{"formula": "AgNiCaGe", "sg": "P4/nmm, No. 129", "case": "(100) slab, 3.9 Å slab", "xc": "HSE", "vacuum work function [eV]": 3.9}
{"formula": "Sc6PdSi2", "sg": "P-62m", "case": "(10-10) surface, 6.3 Å film", "xc": "HSE", "remark": "doubtful: it includes the strain energy of another functional's geometry", "surface energy per unit area [J m⁻²]": 1.2}
{"formula": "Hf2Zr2NbN5", "sg": "I4mm", "case": "(110) surface, 6.7 Å film", "xc": "HSE", "remark": "doubtful: it includes the strain energy of another functional's geometry", "surface energy per unit area [J m⁻²]": 1.5}
{"formula": "GeSi₅", "sg": "P6₃mc, No. 186", "case": "Ge_Si× (site 2 of 5), cell size N_atoms = 48", "xc": "HSE", "theoretical widest DOS gap near the Fermi level EF [eV]": 0.933, "theoretical E_gap (HOMO-LUMO) [eV]": 0.933}